Calculations on interstitial H in a stack of amorphous HfO2 between TiN(001) electrodes with 5.2 more O per nm² (9.9 Å from the electrode's outer plane at interface 1, in the amorphous HfO2, 8.6×10¹³ per cm²) with r²SCAN (remark: one site in one model) yield a charge state q(EF = EF,electrode) of 1 e, an electron transfer to the electrode from the defect (QTAIM/Bader), number of electrons of 0.34, a net Bader charge of the H atom of 0.63 e and a nearest-neighbor distance of the H atom, to O of 0.970 Å.
Calculations on interstitial H in a stack of monoclinic ZrO₂(010) between TiN(001) electrodes with 5.5 extra O per nm² (monoclinic ZrO₂ side of interface 1, 7.6 Å from the outer electrode plane, sheet density 9.2×10¹³ cm⁻²) with HSE06 (remark: one site in one model) yield a charge state q(EF = EF,electrode) of 1 e, an electron transfer to the electrode from the defect (QTAIM/Bader), number of electrons of 0.39, a nearest-neighbor distance of the H atom, to O of 0.960 Å and a net Bader charge of the H atom of 0.59 e.
Calculations on a Mo(110)/monoclinic HfO₂(010)/Mo(110) heterostructure with 5.6 added O atoms per nm² and Al replacing one Hf atom (distance to the outermost electrode plane 5.4 Å, interface 1, in HfO₂ (monoclinic), coordination 7 O, sheet density 9.4×10¹³ cm⁻²) with r²SCAN (remark: one site in one model) yield a charge state q(EF = EF,electrode) of -1 e, an electron transfer to the electrode from the defect (QTAIM/Bader), number of electrons of -0.36, a net Bader charge of the Al atom of 2.60 e and a nearest-neighbor distance of the Al atom, to O of 1.84 Å.